Compound & System & Theory & Remark & Result \\
\hline
monolayer HfSe2 on a polar monolayer of CuInP2Se6 & √3×√3 on 1×1 cells, rotated by 30°, the polar layer strained to fit & r2SCAN+rVV10 & not checked against measurements & biaxial strain of the CuInP2Se6 layer 1.2 %; magnitude of the electrostatic potential step across a lone CuInP2Se6 layer on this lattice 0.373 V; biaxial strain of the HfSe2 layer 0.00 % \\
heterostructure of monolayer BN on polar monolayer CuInP$_{2}$Se$_{6}$ & √7×√7 on 1×1 cells, rotated by 19°, the polar layer strained to fit & r2SCAN+rVV10 & not checked against measurements & biaxial strain of the CuInP2Se6 layer 3.01 %; magnitude of the electrostatic potential step across a lone CuInP2Se6 layer on this lattice 0.375 V; biaxial strain of the BN layer 0.00 % \\